PBE gives Li₈ICl₇ (Fm3̄m) (remark: doubtful: it includes the strain energy of another functional's geometry) a ΔE_mix vs. Fm3̄m LiCl and Fm3̄m LiI of 33.75 meV atom⁻¹.